Computed values

With r2SCAN+U and HSE06, we obtain for ferrous aluminate (FeAl₂O₄) (I4₁/amd) a low-frequency dielectric constant of 11.